Formula & Symmetry & Case & Theory & Remark & Result \\
\hline
AgAlSiSe4 & I-4 & - & r²SCAN+rVV10 and r²SCAN & - & electron polaron coupling constant α 0.545; electron polaron binding energy E_p 17 meV; electron polaron mass 0.30 m_0; Fröhlich polaron coupling constant for holes 1.16; polaron binding energy E_p (holes) 37 meV; polaron effective mass m_p* (holes) 1.5 m_0 \\
Cu3PO4 & P-43m & - & HSE06+SOC & - & intrinsic Seebeck coefficient at 600 K with DOS scattering -964 uV/K; intrinsic Seebeck coefficient at 900 K with DOS scattering -648 uV/K \\
YScO3 & Pnma & free carriers (electrons) & r²SCAN+SOC & - & (PF/τ)_max (300 K) 21 ×10¹⁰ W/(m K² s); (PF/τ)_max (600 K) 37 ×10¹⁰ W/(m K² s); (PF/τ)_max (900 K) 41 ×10¹⁰ W/(m K² s) \\
cubic perovskite BaNbO3 & Pm-3m & at 300 K & DFT-r2SCAN & - & third- to second-order force ratio F_3/F_2 in percent at classical thermal displacements 13; four-phonon share of heat-carrying phonon scattering in per cent 3; percentage of lattice thermal conductivity from wave-like tunnelling 1 \\
β-BaZrF6 & - & p-type conduction & r²SCAN+SOC & - & (PF/τ)_max (300 K) 14 ×10¹⁰ W/(m K² s); (PF/τ)_max (600 K) 20 ×10¹⁰ W/(m K² s); (PF/τ)_max (900 K) 20 ×10¹⁰ W/(m K² s) \\
MnAsSe4 & C2/m & at T = 300 K & r²SCAN+rVV10 & - & median phonon group velocity (heat-carrying modes, minimum-κ direction) 1.3 km/s; median τ of heat-carrying phonons along the direction of lowest κ 55 ps \\
Y2S3 & Pnma & - & r²SCAN+SOC & The undoped crystal's own electrons and holes change the coefficient by 10 μV/K or more up to 10¹⁸ per cm³ at 900 K, and the second set's often at heavier doping and lower temperature too. Those values hang on the gap, and on giving electrons and holes the same relaxation time. r2SCAN usually makes a gap too narrow. HSE06 gives these bands a gap of 1.44 eV & undoped conductivity σ divided by scattering time τ at 600 K 0.00027 ×10¹⁸ per Ω m s; undoped conductivity σ divided by scattering time τ at 900 K 0.012 ×10¹⁸ per Ω m s \\
ordered Mg0.5Cd0.5SiAs2 & I-4 & p-type conduction & HSE06+SOC & - & absolute Seebeck coefficient S(T = 900 K) at doping level N = 1e+18 cm⁻³ 688 uV/K; absolute Seebeck coefficient S(T = 900 K) at doping level N = 1e+19 cm⁻³ 491 uV/K; absolute Seebeck coefficient S(T = 900 K) at doping level N = 1e+20 cm⁻³ 305 uV/K; absolute Seebeck coefficient S(T = 900 K) at doping level N = 1e+21 cm⁻³ 146 uV/K \\
SrLaAgSi3 & Fmmm & - & DFT-r2SCAN & - & plasma energy ħω_p 2.9 eV; r.m.s. band velocity at the Fermi level 0.39 ×10⁶ m/s; logarithmic average phonon frequency ω_log 16 meV; λ-weighted rms phonon frequency √⟨ω²⟩ 20 meV; λ⟨ω²⟩ 230 meV²; phonon energy at which the cumulative electron-phonon coupling λ(ω) reaches half its total 14 meV \\
KZn(BH4)Cl2 & P21/m & - & DFT-r2SCAN & has imaginary modes; without LO-TO splitting & ω_max(Γ) 2560 cm^-1 \\
ordered Ga0.5Al0.5Sb0.5As0.5 & R3m & - & r²SCAN+rVV10 & may be too low, without LO-TO splitting & highest phonon frequency ω_max 373 cm^-1 \\
Sr2ZnAsP & Cmc21 & at T = 600 K & r²SCAN+rVV10 & - & third- to second-order force ratio F_3/F_2 in percent at classical thermal displacements 26; four-phonon share of heat-carrying phonon scattering in per cent 16; percentage of lattice thermal conductivity from wave-like tunnelling 23 \\